DFT results

formula	space group	method	density of states within about 0.2 eV of the Fermi level [states/eV per atom]	spin polarisation near the Fermi level [%]	largest spin moment on one atom [μB]
Fe<sub>4</sub>Co<sub>3</sub>Ni	No. 139	N12	1.125	-77.24	2.596